Simulation summary

chalcopyrite cadmium germanium diphosphide (I-42d), point defect Ti(Cd), 1 in every 8 substituted
functional: r²SCAN
energy of substitution: -0.3 eV

tetragonal FeNiZr4 (I422), point defect Cu(Ni), 1 in every 4 substituted
functional: r²SCAN
energy of substitution: 0.7 eV

hexagonal Bi3Sr5 (P6_3/mcm), point defect Ca(Sr) (3-fold site), 1 in every 20 substituted
functional: r²SCAN
energy of substitution: 0.2 eV

orthorhombic CaCu2O3 (Pmmn), point defect Mg(Ca), 1 in every 8 substituted
functional: GGA-PBEsol
energy of substitution: 0.9 eV

hexagonal AlC2Nb4P (P-6m2), point defect Si(Al), 1 in every 4 substituted
functional: r2SCAN+D3(BJ)-ATM
energy of substitution: 0.1 eV

Pb7STe6 (C2/m), Sn substituting for Pb (site 4 of 4), 1 in 21
functional: r²SCAN
energy of substitution: 0.5 eV

orthorhombic Ge9Si5 (Imm2), point defect B(Ge) (site 1 of 9), 1 in every 18 substituted
functional: SevenNet-l3i5 (machine-learned potential)
energy of substitution: 0.7 eV

trigonal HfN6Ti4Zr (P3m1), point defect O(N) (site 2 of 6), 1 in every 24 substituted
functional: r2SCAN+D3(BJ)
energy of substitution: -1.3 eV

monoclinic Bi2LaPd (C2/m), point defect Mg(Bi) (4-fold site), 1 in every 16 substituted
functional: GGA-PBEsol
energy of substitution: 0.2 eV

tetragonal Al2ScSi (P4/mmm), point defect Ni(Al), 1 in every 16 substituted
functional: MACE-MPA-0 (machine-learned potential)
energy of substitution: -0.8 eV

orthorhombic AgBa2Ir3Sn4 (C222), point defect Bi(Sn) (site 1 of 3), 1 in every 12 substituted
functional: MACE-MPA-0 (machine-learned potential)
energy of substitution: 0.5 eV

orthorhombic MoReS8W2 (Imm2), point defect Bi(W), 1 in every 4 substituted
functional: HSE
remark: doubtful: it includes the strain energy of another functional's geometry
energy of substitution: 6.6 eV

tetragonal AgAuGa2Se4 (I-4), point defect Na(Ag), 1 in every 5 substituted
functional: r²SCAN
energy of substitution: -1.8 eV

cubic La2O4Sr (Fd-3m), point defect Sc(La), 1 in every 8 substituted
functional: r2SCAN+D3(BJ)-ATM
energy of substitution: -0.2 eV

Ti6Rh7Al16 (Fm-3m), Ni substituting for Rh (site 1 of 2), 1 in 7
functional: BEEF-vdW
energy of substitution: 0.5 eV

half-Heusler GePdZr (F-43m), point defect Sc(Zr), 1 in every 8 substituted
functional: WC
remark: doubtful: it includes the strain energy of another functional's geometry
energy of substitution: 0.1 eV